DFT results

PBEsol gives MnAu (space group Pm-3m) (constrained to the AuZn lattice) a total magnetic moment per atom of 1.98 μB/atom.

PBE gives GaInCu2O5 (space group P6_3/mmc) a total magnetic moment per atom of 0.22 μB/atom.